1. W$_{11}$Ru$_{4}$ in P4$_{2}$/mnm, no. 136: r²SCAN modulus of rigidity 136 GPa, tensile modulus 357 GPa
2. beta-molybdenum monoboride(130) slab in Cmcm, no. 63: r2SCAN+rVV10 surface energy per unit area 3.1 J m-2
3. ErWN$_{2}$ in Pnma, no. 62, neutral nitrogen vacancy (V$_\text{N}$): r²SCAN (remark: 4f moments left out) M$_{tot}$(with vacancy) − M$_{tot}$(pristine) 0.00 Bohr magnetons
4. InWO$_{2}$ in R$\bar{3}$m, no. 166: r²SCAN E$_{f}$ -1.3 eV atom⁻¹
5. Ti$_{5}$Se$_{4}$(110) slab in I4/m, no. 87: r²SCAN (remark: on (110), next to Ti) r2SCAN E$_{act}$ for H$_{2}$_ads dissociation 0.69 eV, activation barrier E$_{a}$ for dissociative adsorption of H$_{2}$(g) calculated with the r2SCAN functional 0.486 eV, E$_{FS}$(H$_{2}$ dissociation, adjacent fragments, r²SCAN) 0.30 eV, E$_{TS}$ for H$_{2}$ dissociation in r2SCAN 0.49 eV
6. NaLiBi in P$\bar{6}$2m, no. 189, neutral bismuth vacancy (V$_\text{Bi}$), Bi-rich: r2SCAN+rVV10 defect formation energy 0.9 eV
7. SrIrIn$_{2}$ in Cmcm, no. 63: r²SCAN E$_{f}$ -0.5 eV atom⁻¹
8. hafnium zirconate (HfZrO$_{4}$) in P2$_{1}$/c, no. 14: r²SCAN E$_{f}$ -3.7 eV atom⁻¹
9. CaGaN in P4/nmm, no. 129: HSE06 calculated bandgap energy 0.0 eV
10. γ-lithium beryllium silicate: r²SCAN crystal density 2.65 g/cc, signed distance to the hull of all other phases (positive above) 7 meV atom⁻¹, cohesive energy per atom 5.70 eV atom⁻¹ [observed: Li2BeSiO4 (liberite, Pc): density = 2.688 g/cm³]
11. NiFe$_{2}$Se$_{4}$ in C2/m, no. 12: r²SCAN bulk modulus B$_{0}$ 51 GPa
12. InAlN$_{2}$ in P1, no. 1, non-spin-polarized: r²SCAN mean atomic volume 13 Å³ per atom
13. CaMg$_{7}$Cd$_{8}$Te$_{4}$Se$_{12}$ in P1, no. 1: HSEsol calculated bandgap energy 2.3 eV
14. GeSeS(100) slab in I2$_{1}$2$_{1}$2$_{1}$, no. 24: r²SCAN surface energy per unit area 0.4 J m-2
15. Hg$_{3}$CdTe$_{4}$ in I$\bar{4}$2m, no. 121: HSE06 calculated bandgap energy 0.3 eV
16. Mg2CdSeS2 in Cmc21: r2SCAN+rVV10 modulus of rigidity 18 GPa, tensile modulus 48 GPa
17. Pd8CuAu2 in C2/m: r²SCAN modulus of rigidity 46 GPa, tensile modulus 127 GPa
18. Ruddlesden-Popper Ba$_{3}$Zr$_{2}$S$_{7}$(001) slab in I4/mmm, no. 139: r2SCAN+rVV10 ionization potential 4.6 eV
19. BaPd$_{5}$ in P6/mmm, no. 191: r²SCAN total magnetic moment per atom 0.0 Bohr magnetons per atom
20. In$_{3}$AsS$_{2}$ in Immm, no. 71: r2SCANh crystal density 5.99 g/cc
21. CaZn$_{2}$P$_{2}$ in P$\bar{3}$m1, no. 164: HSE06 calculated smallest direct band-gap energy E$_{g}$,dir 1.96 eV
22. Ga2GeO5 in Pnnm: r²SCAN single-particle level of the hole polaron measured from the VBM 2.16 eV, self-trapping energy E$_{ST}$ of a hole 0.93 eV
23. Sr$_{2}$InF$_{7}$ in P2$_{1}$/c, no. 14: an optimally tuned hybrid (PBE-based, with a spin-orbit correction) calculated difference between the minimum direct gap and the fundamental gap with the optimally tuned hybrid functional 0.01 eV
24. Y$_{5}$NiS$_{4}$ in C2/m, no. 12: r²SCAN mean atomic volume 21 Å³ per atom